bixbyite indium oxide in Ia-3, no. 206, Si_In–V_In / hybrid DFT (HSE06) (remark: the host may rearrange around Si_In–v_In(+2); another spin is within 0.1 eV) / net spin moment (charge +2) 0 μB